Simulation summary

amorphous Ga-Zn-O with Ga:Zn = 2:1, Zn atom (bonded to 4 O at 1.90 to 2.16 Å), pristine, quenched model 7
functional: LAK on r2SCAN geometries
remark: such values missed their lab check; a learned potential made the glass
⁶⁷Zn quadrupolar coupling constant C_Q: 28.5 MHz

amorphous Ga-Zn-O with Ga:Zn = 1:2, Zn atom (bonded to 4 O at 1.91 to 2.06 Å) (the highest in coupling of 3 such), pristine, quenched model 4
functional: LAK on r2SCAN geometries
remark: such values missed their lab check; a learned potential made the glass
⁶⁷Zn quadrupolar coupling constant C_Q: 21.7 MHz

amorphous In-Ga-Zn-O (In:Ga:Zn = 2:1:2), Zn atom (bonded to 4 O and 1 H; to 4 O without the defect; 1.90 Å from the defect) at interstitial H (charge -1; as H on metal; nearest metals In at 1.8 Å, Zn at 1.9 Å, Ga at 2.7 Å, Zn at 2.8 Å and In at 3.6 Å)
functional: r2SCAN
remark: such values missed their lab check; a learned potential made the glass; usually not the lowest form at this charge; includes a lasting rearrangement of the glass
⁶⁷Zn quadrupolar coupling constant C_Q: 28.3 MHz
asymmetry parameter η of the electric field gradient tensor: 0.60

amorphous In-Zn oxide (In:Zn = 1:2), Zn atom (bonded to 4 O; 3.88 Å from the defect) (the higher in coupling of 2 such) at an O vacancy (charge 0; the missing O was bonded to 4 Zn; nearest metals Zn at 1.6 Å, Zn at 1.7 Å, Zn at 1.8 Å, Zn at 2.4 Å and Zn at 3.4 Å)
functional: HSE06 on r2SCAN geometries
remark: such values missed their lab check; a learned potential made the glass
⁶⁷Zn quadrupolar coupling constant C_Q: 18.2 MHz

amorphous Ga-Zn-O with Ga:Zn = 1:5, Zn atom (bonded to 4 O; 2.46 Å from the defect) at interstitial H (charge +1; as a hydroxyl; nearest metals Zn at 2.3 Å, Zn at 2.3 Å, Zn at 2.5 Å, Zn at 2.6 Å and Zn at 2.6 Å)
functional: HSE06 on r2SCAN geometries
remark: such values missed their lab check; a learned potential made the glass; the sign means little, as η is near 1
⁶⁷Zn quadrupolar coupling constant C_Q: -21.7 MHz

amorphous In-Ga-Zn-O (In:Ga:Zn = 1:3:2), Zn atom (bonded to 4 O; 3.62 Å from the defect) at an O vacancy holding two H (charge 0; as two H on metals; the missing O was bonded to 2 Ga and 2 Zn; nearest metals Zn at 1.9 Å, Ga at 2.0 Å, Ga at 2.1 Å, Zn at 2.4 Å and Zn at 3.4 Å)
functional: r2SCAN
remark: such values missed their lab check; a learned potential made the glass
⁶⁷Zn quadrupolar coupling constant C_Q: 24.5 MHz
asymmetry parameter η of the electric field gradient tensor: 0.85

amorphous In-Ga-Zn-O (In:Ga:Zn = 1:3:6), Zn atom (bonded to 4 O at 1.85 to 2.11 Å), pristine, quenched model 6
functional: LAK on r2SCAN geometries
remark: such values missed their lab check; a learned potential made the glass; the sign means little, as η is near 1
⁶⁷Zn quadrupolar coupling constant C_Q: -27.5 MHz

amorphous In-Zn-O with In:Zn = 2:1, Zn atom (bonded to 4 O; 3.94 Å from the defect) at an O vacancy holding one H (charge +1; as H on metal; the missing O was bonded to 2 In and 1 Zn; nearest metals Zn at 1.8 Å, In at 2.1 Å, In at 2.6 Å, In at 3.7 Å and Zn at 3.8 Å)
functional: LAK on r2SCAN geometries
remark: such values missed their lab check; a learned potential made the glass; includes a lasting rearrangement of the glass
⁶⁷Zn quadrupolar coupling constant C_Q: 34.0 MHz